DFT results

We ran r2SCAN+rVV10 on C$_{2}$H$_{8}$I$_{3}$NSn (space group Pna2$_{1}$, #33) and found that its electron effective mass along a is 0.94 mₑ, its electron effective mass along the b axis is 2.1 mₑ and its electron effective mass along c is 3.9 mₑ.
When MgTlRbCl$_{6}$ (space group P312, #149) is calculated with r2SCAN+rVV10, the m$_{e}$* in the ab plane is 1.1 mₑ and the electron effective mass along c is 1.4 mₑ.
When Zr$_{4}$Li$_{3}$F$_{19}$ (space group P-1, #2) is calculated with DFT-r2SCAN, the electron effective mass along a is 18 mₑ.
When PtTl$_{2}$K$_{2}$O$_{6}$ (space group C2/m, #12) is calculated with DFT-r2SCAN, the electron effective mass at 3° from [10−1] is 0.63 mₑ, the electron effective mass along the b axis is 0.67 mₑ and the electron effective mass at 3° from [101] is 0.68 mₑ.
When UAuCsS$_{3}$ (space group Cmcm, #63) is calculated with r2SCAN+rVV10, the electron effective mass along c is 1.2 mₑ, the electron effective mass along a is 5.0 mₑ and the electron effective mass along the b axis is 40 mₑ.
When C$_{13}$H$_{10}$N$_{2}$O$_{4}$ (space group P2$_{1}$, #4) is calculated with r2SCAN+rVV10, the electron effective mass along the b axis is 1.8 mₑ and the electron effective mass along a is 5.0 mₑ.
We ran r2SCAN+rVV10 on NpCe$_{2}$Na$_{2}$S$_{6}$ (space group C2/m, #12) and found that its electron effective mass along the b axis is 10 mₑ and its m$_{e}$* (7° from [100]) is 21 mₑ.
We ran r2SCAN+rVV10 on C$_{14}$H$_{10}$Cl$_{2}$O$_{2}$ (space group P-1, #2) and found that its electron effective mass in a direction tilted 15 degrees from the c axis is 1.6 mₑ and its m$_{e}$* at 16° from the (010) plane normal is 5.7 mₑ.
We ran r2SCAN+rVV10 on K$_{3}$H$_{2}$I$_{3}$ (space group C2/m, #12) and found that its electron effective mass along the b axis is 0.44 mₑ, its m$_{e}$* (24° from [100]) is 0.47 mₑ and its electron effective mass at 3° from [101] is 0.99 mₑ.
We ran r2SCAN+rVV10 on C$_{17}$H$_{17}$FO$_{2}$ (space group P-1, #2) and found that its electron effective mass along the b axis is 1.9 mₑ.
We ran DFT-r2SCAN on Cr$_{2}$PdKO$_{8}$ (space group P-3, #147) and found that its m$_{e}$* in the ab plane is 3.7 mₑ.
We ran r2SCAN+rVV10 on β-Al2Te3 (space group P21/c) and found that its m$_{e}$* (2° from [100]) is 0.43 mₑ, its electron effective mass along the b axis is 1.2 mₑ and its conduction-band effective mass at 2° from the normal to the (001) plane is 2.5 mₑ.
When SiTe$_{2}$ (space group Ibam, #72) is calculated with r2SCAN+rVV10, the electron effective mass along the b axis is 0.33 mₑ, the electron effective mass along c is 0.41 mₑ and the electron effective mass along a is 0.45 mₑ.
When Hg$_{2}$GeS$_{4}$ (space group I-42m, #121) is calculated with r2SCAN+rVV10, the m$_{e}$* in the ab plane is 0.17 mₑ and the electron effective mass along c is 0.27 mₑ.
We ran r2SCAN+rVV10 on C$_{22}$H$_{30}$NiS$_{4}$ (space group P-1, #2) and found that its electron effective mass along the b axis is 2.1 mₑ and its m$_{e}$* (22° from [100]) is 33 mₑ.
When Ba3Ga4O9 (space group P-1) is calculated with DFT-r2SCAN, the m$_{e}$* at 16° from the (010) plane normal is 0.37 mₑ, the conduction-band effective mass at 15° from the normal to the (001) plane is 0.40 mₑ and the m$_{e}$* (6° from [100]) is 0.42 mₑ.